Computed values

* (01-12) ternary skutterudite Rh2Ge3Se3 surface [#148], top layer a half-occupied layer of Rh4Ge2Se2, then 2 Se: DFT-r2SCAN vertical relaxation of surface germanium (negative towards the centre of the slab) -1.00 angstrom, vertical relaxation of surface selenium (negative towards the centre of the slab) -0.12 angstrom
* ordered WSe0.5S1.5 [#6], point defect F(Se): DD-RSH-CAM trap level E_t − E_v (0/1+) 0.77 eV, trap depth E_c − E_t (0/1+) 0.79 eV, trap level E_t − E_v (1-/0) 1.40 eV, trap depth E_c − E_t (1-/0) 0.16 eV
* KLaTe2 [#166], point defect Zr(La): DD-RSH-CAM (remark: further charges may be stable) trap level E_t − E_v (0/1+) 1.89 eV, trap depth E_c − E_t (0/1+) 0.67 eV
* (010) PtSn4-type IrSn4 surface, top layer 2 Sn, then Ir: DFT-r2SCAN vertical relaxation of surface tin (negative towards the centre of the slab) 0.05 angstrom
* Ba3In2P4 [#15], point defect In(P), 8f lattice site located at 0.12, 0.33, 0.03: r²SCAN+rVV10 with HSE06 band edges (remark: further charges may be stable) luminescence band width at room temperature for capture of an electron by the defect with charge 0 0.29 eV
* yttrium carbodiimide [#12], point defect Si(N), Wyckoff position 4i (0.31, 0, 0.67): r²SCAN with HSE06 band edges (remark: further charges may be stable) unpaired electron number in the q = +3 state 0.00, unpaired electron number in the q = +2 state 1, unpaired electron number in the q = +1 state 0.00, unpaired electron number in the q = -1 state 0.00
* AuNb2S6 [#12]: r²SCAN+rVV10 ΔE_f -0.83 eV/atom
* β-silicon nitride, He(i) diffusion, charge state 0: RPA+ on r²SCAN's orbitals (remark: In this method r2SCAN's two structures are level within 0.03 eV, so they probably aren't its own minimum and saddle, and its own barrier may be higher; this method missed its lab check) migration barrier along [0 0 1] 0.00 eV
* (100) Rb3NaTiO4 surface [#14], top layer Rb, then O, from the bulk band edges: DFT-r2SCAN electron affinity -0.59 eV
* AgPdF6 [P-1], (111) surface, ending in 0.5 F (out of AgPdF2) over half a plane of F, half a plane of AgPdF2, half a plane of F, 2 F, AgPdF1.5 (out of AgPdF2) and 2 F: DFT-r2SCAN position of filled surface states above the valence band edge 0.15 eV, energy separation of unfilled surface states below the conduction-band bottom 0.19 eV, scalar surface stress ½ Tr f (positive if tensile) 0.2 N/m
* monoclinic zirconium dioxide, Ca(Zr)–Ti(Zr): DFT-HSE06 (remark: the host may rearrange around Ca_Zr–Ti_Zr(0)) total magnetization for charge state q = 0 0 μB
* (001) BaSrTiSe4 surface [#11], top layer Ba, then Se: r²SCAN+rVV10 surface energy σ 0.52 J m-2
* ScMoO4 [Pbcn], (110) surface, ending in O over Mo: r²SCAN+U surface energy σ 1.01 J m-2
* Sc2Mg2Cu2AuZn [#115], neutral point defect v(Sc), Sc-rich: DFT-r2SCAN ΔE_f 2.03 eV
* TlCrTe2 [P-3m1]: r²SCAN+rVV10 volume 28.4 Å³/atom
* bulk Janus 2H-molybdenum sulfide selenide, point defect v(Mo): r²SCAN+rVV10 with HSE06 band edges unpaired electron number in the q = 0 state 2, unpaired electron number in the q = -1 state 3, unpaired electron number in the q = -2 state 2, unpaired electron number in the q = -3 state 3
* Co2TaTe2 [#62], dilute Cu solute: r²SCAN+rVV10 (remark: it replaces Co) E_sol at the solubility limit 0.39 eV, volume difference relative to the pure host 2.2 Å³ per solute atom
* CuB2S4O16 [P-1], (100) surface, ending in O over O, from the bulk band edges: DFT-r2SCAN electron affinity 7.19 eV
* (001) HgSn3SbP surface [#11], top layer Sb, then 2 Sn: r²SCAN+rVV10 workfunction 4.49 eV
* Bi2(SeO3)2(SeO4) [#15], (110) face, top layer O, then a half-occupied layer of O and Se, from the bulk band edges: DFT-HSE06 ionization energy 7.91 eV
* (110) ordered Cd0.25Zn0.75Te surface [#215], top layer Te, then 2 Zn and, on the other side, top layer CdZnTe2, then Te: r²SCAN+rVV10 mean surface energy γ 0.41 J m-2, mean surface stress (f_xx + f_yy)/2 (tension positive) 0.3 N/m
* rutile hafnia [#136], point defect O(i), in the growth regime where the defect forms most readily: r²SCAN with HSE06 band edges defect formation energy ΔH_D,q (q = 0, E_F = E_V) 2.75 eV, defect formation energy ΔH_D,q (q = -2, E_F = E_V) 7.00 eV
* Zn7P10 [Fdd2], self-trapped hole: DFT-r2SCAN (remark: no self-trapped carrier was found) self-trapping energy 0.00 eV
* (10-11) CaMn2P2 surface [#164], top layer Mn, then P: DFT-r2SCAN scalar surface stress ½ Tr f (positive if tensile) 0.4 N/m
* HfxZr1−xSe2 (x = 0.741) [#164], random alloy: r²SCAN+rVV10 ΔE_f -1.55 eV/atom
* alpha-calcium hydride, point defect Li(i), in the growth regime where the defect forms most readily: r²SCAN with HSE06 band edges defect formation energy with E_F halfway between the VBM and CBM 0.47 eV
* A-lanthana, v(La)–v(O): DFT-HSE06 total magnetization for charge state q = -1 0 μB, total magnetization for charge state q = -2 1 μB, total magnetization for charge state q = -3 0 μB
* AgCd2AlO4 [I-42m], Al on Cd's site: DFT-HSE06 trap level E_t − E_v (0/1+) 1.34 eV, trap depth E_c − E_t (0/1+) 0.02 eV
* thorium nitride fluoride [#166], point defect v(Th): r²SCAN with HSE06 band edges unpaired electron number in the q = +2 state 0.00, unpaired electron number in the q = +1 state 1, unpaired electron number in the q = 0 state 0.00, unpaired electron number in the q = -4 state 0.00
* (130) ε-Cu3Sn surface [#63], top layer a half-occupied layer of Cu2Sn2, then Cu3Sn, 4 Cu and Cu2Sn2: DFT-r2SCAN workfunction 4.52 eV
* LaOS [#64], neutral point defect v(La), La-rich: DFT-r2SCAN ΔE_f 8.89 eV
* ordered inverse spinel zinc orthostannate [#91], point defect N(O), on the 8d position, fractional coordinates 0.26, 0.48, 0.99: DFT-HSE06 trap level E_t − E_v (1-/0) 1.83 eV, trap depth E_c − E_t (1-/0) 1.49 eV